Q: What does r2SCAN+U give for monoclinic InGaV2O6 (C2/m, no. 12)?
A: The formation energy is -2.28 eV per atom.

Q: What does a learned potential, quasi-harmonic to first order, on a structure that the potential relaxed and DFT didn't give for monoclinic W10O3N15 (Cm, no. 8)?
A: The mean linear thermal expansion at 300 K by a learned potential is 3.4 10⁻⁶/K, the mean linear thermal expansion from 300 to 1000 K by a learned potential is 4.5 10⁻⁶/K, the mean Grüneisen parameter at 300 K by a learned potential is 1.03 and the thermal pressure coefficient at 300 K by a learned potential is 2.65 MPa/K.

Task: estimate the r2SCAN result for tetragonal Ti2VZn (P42/mmc, no. 131).
Answer: volume 15.4 Å³ per atom

Task: estimate the r2SCAN+rVV10 result for triclinic SnOS (P-1, no. 2).
Answer: formation energy -1.17 eV per atom

Q: What does r2SCAN+rVV10 give for orthorhombic TaFeAs2 (Pnma, no. 62)?
A: The formation energy is -0.36 eV per atom.

Task: estimate the r2SCAN result for BiHfTaO6 (Pna21).
Answer: Debye mean of the sound speeds 3.11 km/s, highest sound speed in any direction 5.21 km/s, lowest sound speed in any direction 2.37 km/s, acoustic impedance of a polycrystal 44.9 MRayl and least lattice thermal conductivity at 300 K by Cahill's model 0.94 W/(m K)

Task: estimate the r2SCAN result for Ti2GeSi (Pmc21).
Answer: shear modulus 92 GPa and Young's modulus 228 GPa

Task: estimate the r2SCAN+U result for monoclinic copper oxyselenite (Cc, no. 9).
Answer: shear modulus 28 GPa and Young's modulus 75 GPa

Task: estimate the r2SCAN result for orthorhombic Mn2RhPt (Pmmm, no. 47).
Answer: largest atomic moment 3.89 μB, magnetisation 0.00 T, size of the spin polarisation at Fermi level 0.00 % and lead of parallel spins over the best other order -53 meV per magnetic atom

Task: estimate the r2SCAN+U result for tetragonal V2SF4 (P4/nmm, no. 129).
Answer: magnetic moment 0.00 μB per atom

Q: What does r2SCAN give for MnIr3 (Pm-3m)?
A: The density is 18.83 g/cm³, the cohesive energy is 6.37 eV/atom and the states at Fermi level is 0.95 per eV per atom.

Task: estimate the r2SCAN+rVV10 result for tetragonal Sr2PbTeSe2 (I4/mmm, no. 139).
Answer: bulk modulus 46 GPa

Task: estimate the r2SCAN+rVV10 result for trigonal Sc2Zr4O8Se2S (P-3m1, no. 164).
Answer: energy above competing phases 47 meV/atom

Q: What does r2SCAN+rVV10 give for monoclinic K2Pt3HfTe2S4 (C2/m, no. 12)?
A: The volume is 24.7 Å³ per atom.

Q: What does r2SCAN give for orthorhombic TaBF8 (P212121, no. 19)?
A: The formation energy is -3.28 eV per atom.

Task: estimate the r2SCAN result for tetragonal HfTe (I41md, no. 109).
Answer: volume 23.5 Å³ per atom

Q: What does r2SCAN+U give for orthorhombic Ru2VO4F2 (Pbcn, no. 60)?
A: The density is 6.01 g/cm³, the energy above competing phases is 99 meV/atom and the states at Fermi level is 0.38 per eV per atom.

Task: estimate the r2SCAN+rVV10 result for orthorhombic La2SbTe2 (Ibam, no. 72).
Answer: volume 35.6 Å³ per atom

Q: What does r2SCAN+rVV10 give for triclinic SnSe7 (P1, no. 1)?
A: The volume is 26.7 Å³ per atom.

Q: What does HSE06 give for cubic Ba2NiThO6 (Fm-3m, no. 225)?
A: The theoretical band gap is 2.64 eV.

Task: estimate the r2SCAN result for the quasi-skutterudite Ca3Rh4Sn13 (211) surface.
Answer: surface energy 0.86 J/m²

Q: What does r2SCAN give for hexagonal WIr3Si4 (P-6m2, no. 187)?
A: The density is 12.86 g/cm³, the energy above competing phases is 343 meV/atom, the cohesive energy is 6.28 eV/atom and the states at Fermi level is 0.42 per eV per atom.

Q: What does r2SCAN+rVV10 give for Sm2PdGeRu2O12 (P312)?
A: The formation energy is -1.94 eV per atom.

Q: What does r2SCAN give for tetragonal LaPd2VO6 (P42/mcm, no. 132)?
A: The formation energy is -1.92 eV per atom.

Task: estimate the the RPA on formation and cohesion (on r2SCAN's orbitals) result for tetragonal W2Ge (P4/nmm, no. 129).
Answer: formation energy by the RPA 0.06 eV per atom and cohesive energy by the RPA 6.85 eV per atom

Task: estimate the r2SCANh result for monoclinic Na2ZrS3 (C2/m, no. 12).
Answer: magnetic moment 0.00 μB per atom

Task: estimate the r2SCAN result for monoclinic LiMn2Pd3 (P2/m, no. 10).
Answer: largest atomic moment 4.12 μB, magnetisation 0.00 T, size of the spin polarisation at Fermi level 0.00 % and lead of parallel spins over the best other order -89 meV per magnetic atom

Task: estimate the r2SCAN+U+rVV10 result for BiNi2TiO6 (P1).
Answer: density 6.71 g/cm³ and energy above competing phases 67 meV/atom

Task: estimate the r2SCAN+U result for MnF2 (P-6m2).
Answer: theoretical band gap 2.85 eV
When MnF2 (rutile, P42/mnm) is measured, the band gap is 9.0 eV.

Task: estimate the r2SCAN result for orthorhombic Pt2Cd2In3 (Cmc21, no. 36).
Answer: magnetic moment 0.00 μB per atom

Task: estimate the r2SCAN result for triclinic CaGa2WTe6 (P1, no. 1).
Answer: magnetic moment 0.00 μB per atom

Task: estimate the PBEsol+DMFT at 1200 K with a fixed double counting, paramagnetic result for YFe10Ge2 (Immm) (double counting: fixed, kelvin: 1200).
Answer: paramagnet's gap by DMFT 0.0 eV, mass enhancement by DMFT 2.60, electronic heat capacity coefficient γ by DMFT, per formula unit 186.2 mJ/(mol K²), paramagnet's largest lasting local moment along one axis by DMFT 1.90 μB and largest instantaneous local moment along one axis by DMFT 2.37 μB